MoSi2-type OsAl2, (001) slab, film thickness 12.4 Å / r²SCAN / workfunction 3.10 eV
Ba2YB2O6Cl in P21/m, neutral Ba vacancy (15-fold site), 48-atom cell, from the pure elements / r2SCAN+D3(BJ)-ATM / defect formation enthalpy ΔHf 10.25 eV
Ta2O5 in Cmmm, orthorhombic, Pd(Ta) defect, 8.33% Pd substitution / GGA-PBEsol (remark: doubtful: the moment doesn't fit the electron count, so bands are partly filled on this k-mesh) / calculated widest band gap in the vicinity of the Fermi level 1.144 eV / calculated energy gap between occupied and unoccupied states 0.000 eV; vs measured: Ta2O5 (phase not stated): band gap = 4.0 eV (n-type)
Zn2SeTe in Cm, monoclinic, (010) slab, film thickness 10.4 Å / GGA-PBEsol / surface energy σ 0.35 J m⁻²
ScIn2AlN4 in R3m, Pb substituting for Al, 1 in 4 / r2SCAN+rVV10 / substitution energy 5.94 eV
Nb8Au in I4/mmm / r²SCAN / cell volume per atom 17.9 Å³/atom
BaCu4P2 in R-3m / HSE / calculated band gap 0.00 eV
Pd2AuAgSn4 in P-3m1 / r²SCAN / cell volume per atom 21.4 Å³/atom
Mg2BiN in R-3m, rhombohedral / PET-MAD-S 1.6 (machine-learned potential) (remark: without LO-TO splitting) / top zone-centre optical mode 441 1/cm
CrPdP in P-62m / GGA-PBEsol / DOS near EF (about ±0.2 eV) 0.402 states/eV per atom / degree of spin polarisation around EF 54.40 % / largest local spin magnetic moment μ_spin 2.926 μB
V5S4 in I4/m, tetragonal, Na(V) defect (7-fold site), 1 out of 15 / BEEF-vdW (remark: doubtful: it includes the strain energy of another functional's geometry) / substitution energy 1.48 eV
PtGaSi in F-43m, cubic, Pb(Si) defect, 1 out of 8 / r2SCAN+SOC / substitution energy 1.28 eV